Computed values

At the r²SCAN level, Cu2In2Sb (space group C2/m, no. 12) (remark: doubtful: it includes the strain energy of another functional's geometry) shows a ΔEf of 0.09 eV/atom.
At the GGA-PBEsol level, In at the Nb position in C15 Cr2Nb (space group Fd-3m, no. 227) (1 out of 8) shows an average DOS within approximately ±0.4 eV of the Fermi level of 0.938 states/eV per atom.
At the HSE level, the (110) surface of Rh4CoGa5 (space group P4/mmm) (4.2 Å film) (remark: doubtful: it includes the strain energy of another functional's geometry) shows a surface energy of 1.55 J m⁻².
According to HSE, a (100)-oriented Al4GaN5 surface (space group I-4, no. 82) (13.9 Å slab) has an average nearest-neighbor distance of 1.866 Å, a slab thickness d between the centres of the outermost atoms of 13.36 Å and a smallest interatomic separation of 1.809 Å.
According to GGA-PBEsol, a (110)-oriented Au4Bi3Sn2 surface (space group C2/m, no. 12) (7.9 Å slab) has a surface energy of 0.51 J m⁻².
At the GGA-PBEsol level, neutral antisite Ru on the Al sublattice in AlRhRuSi (space group F-43m, no. 216) (pure-element reservoirs, 32-atom supercell) shows an E_form of 3.47 eV.
At the LDA level, Ag12In2Sn (space group I4/m, no. 87) shows an average DOS within approximately ±0.4 eV of the Fermi level of 0.267 states/eV per atom.
At the SevenNet-l3i5 (machine-learned potential) level, Ru at the Si position in orthorhombic silicon(IV) selenide (1 out of 12) (remark: doubtful: it includes the strain energy of another functional's geometry) shows a substitutional energy of 1.62 eV.
According to r2SCAN+D3(BJ)-ATM, a (11-20)-oriented NaSSeY surface (space group R3m, no. 160) (4.0 Å slab) has a calculated VBM–CBM gap of 3.33 eV.
According to r²SCAN, Ag2S2SeTe (space group Cmc21, no. 36) has a hole eff. mass (directional harmonic avg.) of 0.922 m0.
According to r²SCAN, a neutral Mo self-interstitial in MoPt2Si3 (space group Pmc21, no. 26) (pure-element reservoirs, 24-atom supercell) has an E_form of 4.45 eV.
According to MACE-MPA-0 (machine-learned potential), B3CCo2La2 (space group P1, no. 1) has a vt (polycrystal) of 2.954 km s⁻¹ and an elastic Debye temperature θD of 405.6 K.
According to GGA-PBEsol, the (10-11) surface of Y3Se2 (space group R-3c) (14.2 Å film) has an average DOS within approximately ±0.2 eV of the Fermi level of 0.784 states/eV per atom.
At the r²SCAN level, Al substituting for In (site 1 of 2) in ScIn4GaN6 (space group P3) (1 in 12) shows a unit-cell parameter a of 5.988 Å, a lattice parameter c of 5.518 Å, a mean distance between the dopant and its 4 nearest neighbours of 1.920 Å and a volumetric strain based on volume per atom of -2.243 %.
According to EAM (force field), FeMg4Pd4Pt5 (space group C2/m, no. 12) (closely spaced dopants) (remark: doubtful: it relaxed to a cell whose proportions differ from the given one's by over 8%) has a defect–defect interaction energy (negative if attractive) of 0.068 eV.
According to r²SCAN, a (100)-oriented OSc2Zr surface (space group Cmmm, no. 65) (4.8 Å slab) has an average nearest-neighbor distance of 2.241 Å, a slab thickness d between the centres of the outermost atoms of 2.794 Å and a smallest interatomic separation of 2.189 Å.
At the r2SCAN+D3(BJ) level, a (110)-oriented cadmium polonide surface (space group F-43m, no. 216) (9.5 Å slab) (remark: doubtful: it includes the strain energy of another functional's geometry) shows a surface energy of 0.30 J m⁻².
At the LDA level, a neutral Zn vacancy (site 1 of 2) in CdZn2O3 (space group P21) (24-atom cell, from the pure elements) shows an E_form of 6.35 eV.
According to PBEsol+D3(BJ), BeCdHg6Se8 (space group P-42m, no. 111) has a calculated HOMO-LUMO gap of 0.000 eV.
According to B3LYP, As2Rb2Si (space group Ibam, no. 72) has a calculated widest band gap in the vicinity of the Fermi level of 2.131 eV and a calculated HOMO-LUMO gap of 2.131 eV.
According to HSE, a (001)-oriented MoTi5 surface (space group P-1, no. 2) (13.2 Å slab) has a calculated VBM–CBM gap of 0.00 eV.
At the HSE level, neutral antisite Ga on the Y sublattice (next to 1 O) in AuGaOY4 (space group P21/m, no. 11) (28-site supercell) shows an average DOS within approximately ±0.4 eV of the Fermi level of 0.333 states/eV per atom.
At the r²SCAN level, neutral antisite vanadium on the Mn sublattice in MnTiV2 (space group Immm, no. 71) (36-site supercell) shows an average DOS within approximately ±0.4 eV of the Fermi level of 1.029 states/eV per atom.
According to HISS, a 2D sheet of BiHO6Se2 (remark: doubtful) has an E_vac − E_VBM of 7.40 eV.